First-principles data

MgHg₂STeSe (space group P1); HSE06; mean bond length at the Se site for 4-fold coordination: 2.641 angstrom
Fe4SeS5 (space group C2); PBEsol; mean bond length at the Se site for 4-fold coordination: 2.321 angstrom; mean bond length at the S site for 4-fold coordination: 2.230 angstrom
AgInSe2 (space group P21); r2SCAN; mean bond length at the Se site for 4-fold coordination: 2.641 angstrom
ordered Cs$_{0.5}$Rb$_{0.5}$NaSe$_{0.5}$S$_{0.5}$ (space group Imm2); HSE06; mean bond length at the Se site for 4-fold coordination: 2.943 angstrom
Cu$_{2}$GeSeS$_{2}$ (space group Cc); r2SCAN; mean bond length at the Se site for 4-fold coordination: 2.393 angstrom; mean bond length at the S site for 4-fold coordination: 2.292 angstrom
AgCuGa2Te3Se (space group P1); HSE06; mean bond length at the Se site for 4-fold coordination: 2.513 angstrom
ordered Mg$_{0.8}$Zn$_{0.2}$S$_{0.8}$Te$_{0.1}$Se$_{0.1}$ (space group Cm); PBEsol; mean bond length at the Se site for 4-fold coordination: 2.485 angstrom; mean bond length at the Te site for 4-fold coordination: 2.622 angstrom
ordered CdSe$_{0.5}$S$_{0.25}$Te$_{0.25}$ (space group Cm); r2SCAN; mean bond length at the Se site for 4-fold coordination: 2.670 angstrom; mean bond length at the S site for 4-fold coordination: 2.591 angstrom
Cu2GeSe3 (space group Cc); r2SCAN; mean bond length at the Se site for 4-fold coordination: 2.411 angstrom
ordered Mg$_{0.25}$Hg$_{0.25}$Zn$_{0.5}$Te$_{0.5}$Se$_{0.5}$ (space group P1); HSE06; mean bond length at the Se site for 4-fold coordination: 2.565 angstrom
AgCuGa$_{2}$TeSe$_{3}$ (space group P1); HSE06; mean bond length at the Se site for 4-fold coordination: 2.501 angstrom
NaMg$_{2}$AlSe$_{2}$S$_{2}$ (space group Fmm2); PBEsol; mean bond length at the Se site for 4-fold coordination: 2.583 angstrom
AgTaSe$_{2}$S (space group Cmc2$_{1}$); r2SCAN; mean bond length at the Se site for 4-fold coordination: 2.672 angstrom
Cu$_{2}$HgSnSe$_{3}$S (space group Cm); r2SCAN; mean bond length at the Se site for 4-fold coordination: 2.531 angstrom; mean bond length at the S site for 4-fold coordination: 2.406 angstrom
PdNi$_{5}$Te$_{3}$Se$_{5}$ (space group Cm); r2SCAN; mean bond length at the Se site for 4-fold coordination: 2.416 angstrom; mean bond length at the Te site for 4-fold coordination: 2.544 angstrom
ordered LiGaSTe$_{0.25}$Se$_{0.75}$ (space group P1); HSE06; mean bond length at the Se site for 4-fold coordination: 2.496 angstrom
ordered MgSe$_{0.1}$S$_{0.1}$Te$_{0.8}$ (space group C222); HSE06; mean bond length at the Se site for 4-fold coordination: 2.631 angstrom
AgAlSeS (space group I212121); HSE06; mean bond length at the Se site for 4-fold coordination: 2.526 angstrom
ordered Cd$_{0.25}$Zn$_{0.75}$Se$_{0.125}$S$_{0.125}$Te$_{0.75}$ (space group Cm); HSE06; mean bond length at the Se site for 4-fold coordination: 2.619 angstrom; mean bond length at the S site for 4-fold coordination: 2.531 angstrom
ordered CuTe$_{0.125}$Se$_{0.375}$S$_{0.5}$ (space group P1); PBEsol; mean bond length at the Se site for 4-fold coordination: 2.385 angstrom
CuMnGaSeS$_{2}$ (space group P1); PBEsol (remark: not the ground state); mean bond length at the Se site for 4-fold coordination: 2.460 angstrom
ordered Pd$_{5}$SnTe$_{1.5}$Se$_{0.5}$ (space group Amm2); r2SCAN+D3(BJ); mean bond length at the Se site for 4-fold coordination: 2.503 angstrom
Hg$_{3}$Zn$_{3}$SeS$_{3}$Te$_{2}$ (space group Cm); HSE06; mean bond length at the Se site for 4-fold coordination: 2.625 angstrom; mean bond length at the S site for 4-fold coordination: 2.512 angstrom
Mg4Zn4Te3Se5 (space group P1); HSE06; mean bond length at the Se site for 4-fold coordination: 2.539 angstrom
ordered CdSe$_{0.4}$S$_{0.2}$Te$_{0.4}$ (space group Imm2); HSE06; mean bond length at the Se site for 4-fold coordination: 2.674 angstrom
Mg2Cd2Te3Se (space group C2); HSE06; mean bond length at the Se site for 4-fold coordination: 2.644 angstrom; mean bond length at the Te site for 4-fold coordination: 2.813 angstrom